crystal & symmetry & theory & result \\
\hline
SrAl2O(BO3)2 & R32, rhombohedral & r2SCAN shifted to the HSE06 gap & direct absorption edge (α = 1 μm⁻¹) 6.75 eV; calculated absorption onset energy minus bandgap 0.36 eV; direct absorption edge (α = 10 μm⁻¹) 8.38 eV; linear absorption coefficient (direct transitions, 589 nm) 0.00 per μm; limiting efficiency of a 0.5-micrometre-thick solar cell based on the direct absorption spectrum 0.0 % \\
CaMg3SiN4 & I4_1/a, tetragonal & r2SCAN & elastic stiffness constant C11 223 GPa; elastic stiffness constant C12 81.9 GPa; elastic stiffness constant C13 80.2 GPa; elastic stiffness constant C33 234 GPa; elastic stiffness constant C44 69.7 GPa; elastic stiffness constant C66 102 GPa \\